Computed values

Q: What does CCSD(T) with measured sublimation enthalpies and rev-vdW-DF2's formation energy of the solid give for the reaction 2 Ni(Me-amd)2(g) + 11/2 [AlH(CH3)2]2(g) → Ni2Al3(s) + 2 Al(Me-amd)(CH3)2(g) + 6 Al(CH3)3(g) + 2 CH3NC(CH3)NCH2(g) + 13/2 H2(g) (Me-amd: N,N'-dimethylacetamidinate)?
A: The reaction enthalpy at 298 K is -1.54 eV.

Q: What does r²SCAN molecular dynamics give for the recoil ejection of O from the surface of monoclinic HfO2(001) fluorinated with 7.6 bridging F/nm² (kick 25° from the outward normal at a random open azimuth to the O atom, which has 2 O-Hf bonds to the surface and lies 0.21 Å below the highest atom, 1.06 nm² cell at 0 K, one trajectory after a recoil of 13.11 eV)?
A: The rise in potential energy 5.13 fs into the simulation is 1.99 eV, the rise in potential energy 10.07 fs into the simulation is 4.72 eV, the rise in potential energy 16.87 fs into the simulation is 6.91 eV, the rise in potential energy 25.85 fs into the simulation is 8.15 eV, the rise in potential energy 37.25 fs into the simulation is 9.12 eV and the rise in potential energy 51.47 fs into the simulation is 9.75 eV.

Task: estimate the r²SCAN+rVV10 result for the point defect Au_Ge in Ge4 S3 Se1 [P-1] (an ordered alloy, on the 2i site with 2 S + 1 Se neighbours at a mean 2.48 Å).
Answer: Bader charge on Au for defect charge state q = +1 0.28 e, Bader charge on Au for defect charge state q = -1 0.11 e and Bader charge on Au for defect charge state q = -3 -0.27 e

Q: What does r²SCAN on HSE06 geometries give for the Zr_Al–C_O center in corundum (Al2O3) (charge 0, spin 1/2, about C1 symmetry)?
A: The net spin magnetization summed over all Al sites is 0.02 electrons, the net spin magnetization summed over all C sites is 0.73 electrons, the net spin magnetization summed over all O sites is 0.17 electrons and the net spin magnetization summed over all Zr sites is 0.08 electrons.

Task: estimate the DFT-r2SCAN result for F migration by the interstitial mechanism in Nb2N [P-31m] (at the highest saddle for diffusion within the (001) plane, F next to 4 Nb and 2 N).
Answer: Bader charge on F -0.87 e and Bader atomic volume of fluorine 8.6 Å^3

Task: estimate the PW6B95-D3(BJ)//ωB97X-D3(BJ) result for the homogeneous gas-phase protolytic reaction between SiCl2(CH3)2 and HCl producing SiCl3CH3 and CH4.
Answer: reaction enthalpy ΔHr (298 K) -89.2 kJ/mol

Q: What does DFT-r2SCAN give for an O atom (bonded to 2 Ga and 1 Zn; 3.92 Å from the defect) at an O vacancy holding two H (charge 0; as two H on metals; the missing O was bonded to 2 Ga and 1 Zn; nearest metals Ga at 1.7 Å, Ga at 1.9 Å, Zn at 2.0 Å, Zn at 3.0 Å and Ga at 3.1 Å) in amorphous oxide of Ga and Zn in the atomic ratio 2:1 (remark: not checked against measurements; a learned potential made the glass; with the core hole its sign may differ)?
A: The O 1s binding energy shift in the initial-state approximation, relative to the O mean in the pristine film is 0.17 eV and the ΔEB(O 1s, initial state) with respect to the same site in the defect-free cell is -0.07 eV.

Task: estimate the DD-RSH-CAM result for the point defect Ru_Bi in Bi1 Sb1 Te3 [P2/m] (an ordered alloy) (remark: this method missed its lab check).
Answer: highest stable charge state 0.00 e and minimum stable charge state -1 e

Task: estimate the PBEsol ΔSCF on r²SCAN+rVV10 geometries result for a C atom (in C7H20NSi, which has no bond to the surface; bonded to 3 H and Si; C-Si 1.85 Å; one of 2 alike) of reacted SiMe3(NEt2) (turned into C7H20NSi (with H from the slab, with no bond to the surface)) on OH-terminated anatase TiO2(001) (4.7 terminal OH nm⁻²) (coverage 0.78 per nm²) (remark: not checked against measurements; the real surface's full reconstruction is left out; other products may be lower).
Answer: core-level C 1s binding-energy shift (relative to C bonded to 3 H and Si in gaseous SiMe3(NEt2)) 0.56 eV

Task: estimate the r²SCAN+rVV10 result for SiHMe3 adsorbed on Si(111), with one Cl on each top Si atom (coverage 0.87 per nm², intact).
Answer: surface preparation energy (distortion to the adsorption geometry) 0.00 eV, ΔE_def of the adsorbate 0.00 eV, interaction term of the adsorption energy, with adsorbate and surface in their deformed geometries -0.28 eV and nonlocal correlation contribution to the adsorption energy (dispersion) -0.21 eV

Task: estimate the r²SCAN ΔSCF on HSE06 geometries result for an O atom (bonded to 3 Al at 1.73 to 2.15 Å; 4.5 Å from the defect's centre; 3.4 Å into the amorphous Al2O3 from the interface) at an O vacancy (charge 0; 2.6 Å into the amorphous Al2O3 from the interface) in a stack of amorphous Al2O3 on β-Ga2O3(-201) (remark: atoms' shifts narrowly missed their lab check; one small model of the interface; the glass has partly ordered).
Answer: ΔEB(O 1s) relative to the same atom in the defect-free system -0.05 eV

Task: estimate the r²SCAN molecular dynamics result for the recoil ejection of S from the surface of initially bare Mo(100), then modified (added S: 7.6 per nm²) (kick along the outward normal to the S atom, which has 5 S-Mo bonds to the surface and is outermost, 0.79 nm² cell at 0 K, one trajectory after a recoil of 5.938 eV).
Answer: largest force drawing S back toward the surface 3.24 eV/Å, upward displacement of the S atom at maximum force 1.06 Å, zenith angle of the direction of travel as the ejected S clears the surface 0 degrees, lateral kinetic energy of the S atom as it clears the surface 0.00 eV, kinetic energy of the substrate when S clears the surface 0.50 eV and largest slab-atom displacement at the moment the ejected S comes clear 0.21 Å

Q: What does DFT-r2SCAN give for an O atom (bonded to 2 In, 1 Ga and 1 Zn; 3.19 Å from the defect) at an O vacancy (charge 0; the missing O was bonded to 1 In and 2 Zn; nearest metals Zn at 1.6 Å, Zn at 1.6 Å, In at 2.1 Å, Zn at 2.8 Å and In at 3.0 Å) in amorphous 1:1:2 indium-gallium-zinc oxide (remark: such values missed their lab check; a learned potential made the glass)?
A: The electric quadrupole coupling constant C_Q of the O-17 nucleus is 2.30 MHz and the EFG tensor asymmetry is 0.69.

Task: estimate the HSE06 ΔSCF on r²SCAN geometries result for an O atom (neighbours Zn at 1.92 Å (which has 3 O), In at 2.21 Å (6 O), In at 2.22 Å (5 O), In at 2.48 Å (4 O); 2.47 Å from the defect) at an O vacancy holding one H (charge +1; as H on metal; the missing O was bonded to 1 In and 2 Zn; nearest metals Zn at 1.8 Å, In at 2.1 Å, Zn at 2.4 Å, Zn at 3.4 Å and Zn at 3.5 Å) in amorphous In-Zn oxide (In:Zn = 1:1) (remark: not checked against measurements; a learned potential made the glass; the structure isn't a minimum in HSE06; without the cell's charged background, about 0.2 eV higher per unit of positive charge).
Answer: XPS chemical shift ΔEb of the O 1s level relative to its mean in the defect-free film 0.14 eV

Task: estimate the HSE06 on r²SCAN geometries result for an In atom (bonded to 5 O; 2.69 Å from the defect) at interstitial H (charge +1; as a hydroxyl; nearest metals Zn at 2.4 Å, In at 2.7 Å, In at 2.7 Å, Zn at 2.9 Å and Zn at 3.0 Å) in amorphous 2:1:3 indium-gallium-zinc oxide (remark: such values missed their lab check, which had only other elements; a learned potential made the glass).
Answer: ¹¹⁵In quadrupolar coupling constant C_Q -204 MHz

Task: estimate the DFT-HSE06 result for the Zn_Ga–N_O center in Ga1 In1 O4 Zn1 [P2/m] (with its cations ordered, on the O site with 1 Ga + 3 In neighbours at a mean 2.15 Å, net spin 1 μB at charge +3 and 2 μB at charge +2, in a metastable form at charge +2) (remark: it has rearranged away from the named sites; an unsure charge correction; from an extrapolated curve; such values missed their lab check).
Answer: relaxation energy in charge state +2, from the equilibrium geometry of charge state +3 0.93 eV and Huang–Rhys factor in charge state +2, starting from the geometry of charge state +3 41

Task: estimate the HSE06-D3(BJ)//r²SCAN+rVV10 result for the reaction B(C2H5)3(g) → B(C2H5)2* + C2H5* (dissociative adsorption; B(C2H5)2 goes to the Al adatom and C2H5 to the Al rest atom) at an adatom and the nearest rest atom (bare Al and bare Al) on clean AlN(0001) slab with Al adatoms in 2×2 periodicity (1.00 nm² cell) (remark: its k-points omit Γ, so the gap may be too wide).
Answer: calculated pre-reaction bandgap of the thin slab with surface states included 1.88 eV, E_HOMO − E_vac of the slab before the reaction step -4.66 eV, vacuum-aligned lowest empty level of the slab before the surface reaction -2.78 eV, calculated electronic gap of the thin slab model with its surface states in the TS structure 1.95 eV and calculated thin-slab band gap including surface states with the products adsorbed 1.66 eV

Q: What does DFT-HSE06 give for the point defect Na_C in C [Fd-3m] (charge -1, spin 1, about C2v symmetry, nucleus: C with 4 C at 1.47 to 1.55 Å, 1.47 Å from the atom with the most spin, mean of 6 alike)?
A: The ¹³C hyperfine A-tensor eigenvalue closest to zero is -11.1 MHz, the ¹³C hyperfine tensor eigenvalue with the second-largest absolute value is -12.0 MHz, the largest-magnitude principal value of the ¹³C hyperfine tensor is -13.3 MHz and the core contribution to A_iso(¹³C) is 1.25 MHz.

Q: What does RPBE ΔSCF on r²SCAN+rVV10 geometries give for a surface Ta atom (bonded to 5 N, and to F of the adsorbate; 0.5 Å below the adsorbate-free surface's top heavy atom) beside reacted CF (split into C (on N and Ta) and F (on Ta)) on uncovered, distorted (100) face of TaN in its cubic phase (coverage 0.65 per nm²) (remark: its lab check passed, but had no case like this; the thin slab distorts; the surface is metastable, as it has a lower form; the slab is probably too thin, so it may be 0.4 eV off; its calibration, in a metal, may not carry over; other products may be lower)?
A: The BE(Ta 4f7/2) relative to the Fermi edge with single-line experimental calibration is 24.20 eV.

Q: What does optB86b-vdW give for a 3-layer stack of α-In2Se3-type Ga2Se3 (fourfold side down) in AbBcA BaAcB AbBcA stacking (sites lettered from the bottom, anions in capitals) (remark: not checked against measurements; rough, as the gap is nearly or fully closed; sensitive to the choice of valence shells)?
A: The interlayer E_bind (per interface) is 20.44 meV Å⁻².

Q: What does rev-vdW-DF2 + harmonic transition-state theory give for outward transport of nitrogen atoms at the NbSi2 (10-12) facet terminated by silicon (the most weakly bound atom of an adsorbed layer of 4.9 N atoms/nm² (5 per cell), with the others left on the surface, from its most stable site up to 2.15 Å deep to that on the surface) (remark: not checked against measurements)?
A: The log₁₀ rate constant (s⁻¹) at 200 °C is 6.8, the log₁₀ rate constant (s⁻¹) at 300 °C is 7.9 and the log₁₀ rate constant (s⁻¹) at 400 °C is 8.7.

Task: estimate the DFT-r2SCAN result for an O atom (bonded to 2 In and 2 Ga; 2.94 Å from the defect) at interstitial H (charge -1; as a hydroxyl; nearest metals Ga at 2.4 Å, In at 2.7 Å, Ga at 2.8 Å, Ga at 3.0 Å and Ga at 3.0 Å) in amorphous 3:2:1 indium-gallium-zinc oxide (remark: such values missed their lab check; a learned potential made the glass; metals trap two of the electrons, and in HSE06 such forms are almost never as stable as charge +1).
Answer: electric quadrupole coupling constant C_Q of the O-17 nucleus -3.53 MHz and EFG tensor asymmetry 0.17

Q: What does r²SCAN+rVV10//rev-vdW-DF2 give for CH2 on Ir(111) in the presence of preadsorbed EtCp (1.9 ligands/nm²) (1.61 nm² cell) (remark: the same calculation in rev-vdW-DF2 missed its lab check on clean surfaces; an adsorbed state may be short-lived; the clean surface's cell may differ in width)?
A: The weakening of adsorption relative to the clean surface (positive if weaker) is 0.13 eV.

Task: estimate the rev-vdW-DF2//r²SCAN+rVV10 result for the etch step Br(g) → Br (on its neighbour Ge), with none of the surface's bonds parted (the first reaction of Br• near the Ge-Ge back bond of (*Ge)GeBr3; once the site has reacted with 2 HBr) on Ge(100)-(2×1), with one H on each dimer atom (1.28 nm² cell) (remark: r2SCAN+rVV10 missed its lab check on barriers; a barrierless path may exist; a lower path may exist; another bond may react more easily; its electronic state is in doubt; semilocal DFT tends to lower or remove radicals' barriers; the etchant has already bound at the start; the saddle may be that of another motion).
Answer: activation barrier from the start of the path 0.40 eV